| formula | space group | case | method | remark | result |
|---|---|---|---|---|---|
| Sr2SbNbO6 | Pmm2 | - | MACE-MPA-0 (machine-learned potential) | without LO-TO splitting | highest-frequency Γ mode without LO–TO splitting 791 cm-1 |
| GaAlN2 | P3m1 | under biaxial strain of +1% in the (0001) plane | DFT-PBEsol | - | computed VBM–CBM gap 2.7 eV |
| CuAl5 | Pmmn | at 3 GPa | DFT-r2SCAN | - | average volume per atom 15 Å³/atom |
| zinc gallium selenide | - | 2D sheet | DFT-PBE | - | in-plane ⟨Y2D⟩ 92.42 N/m |
| CdZrO3 | R3c | - | DFT-r2SCAN | - | bulk elastic modulus 178 GPa |
| YScGaN3 | Imm2 | - | DFT-PBEsol | - | mh* (harmonic average over directions) 0.443 m₀ |
| W2NbCN2 | Cm | Cm order with 67% unlike pairs | DFT-PBEsol | - | mean density of states in a window of roughly ±0.4 eV centred on EF 0.379 states/eV per atom |
| AuTe2I | Pmma | -2.4% [010] uniaxial strain | DFT-r2SCAN | doubtful | mean density of states in a window of roughly ±0.2 eV centred on EF 0.080 states/eV per atom |
| hafnium germanate | Pmn21 | - | HSE06@PBE | - | computed VBM–CBM gap 3.5 eV |
| β-copper pyrophosphate | C2/m | fixed Mn2P2O7 cell | LDA+U | - | largest local spin magnetic moment μ_spin 0.660 μ_B |
| Al2AsSb | R3m | +4.5% [1-100]/[0001] shear strain | PBE+D3(BJ) | - | E_strained − E_unstrained 4.886 meV/atom; shear stress τ 1.320 GPa |
| LiAsO3 | R-3c | +0.5% biaxial strain in the (0001) plane | RPBE | doubtful | mh* (harmonic average over directions) 1.556 m₀ |
| Si6C5Ge | P3m1 | at 4.5 GPa | rev-vdW-DF2 | - | average volume per atom 12 Å³/atom |
| TiVCo2Si2 | Pmn21 | - | DFT-PBE | - | lattice parameter a 3.622 Å; b 6.034 Å; lattice parameter c 6.876 Å; ρ 6.030 g cm⁻³; ⟨dNN⟩ 2.359 Å; shortest bond length from V to its first coordination sphere 2.542 Å |
| ReMo3S8 | P-6m2 | - | GFN1-xTB (tight binding) | doubtful: it relaxed to a cell whose proportions differ from the given one's by over 8% | elastic stiffness constant C33 78.69 GPa; elastic stiffness constant C44 5.08 GPa |
| Mg2CdZnO4 | R3m | at 1.5 GPa | DFT-PBE | - | computed VBM–CBM gap 1.4 eV |